RPBE run on cubic In₂O₃ [Ia-3], bixbyite-type, [111] tensile loading, all other stress components relaxed (remark: the same calculation in r2SCAN missed its lab check; earlier instabilities weren't tested) finished: ideal strength in tension (first peak of the true stress vs. strain curve) = 9.89 GPa